crystal  space group  theory  result
tetragonal MgBeTe2  I-42d  HSE06  calculated minimum vertical gap between the valence and conduction bands 2.90 eV
tetragonal LiFe2VS4  P-42m  r2SCAN+rVV10  heat of formation -0.90 eV/atom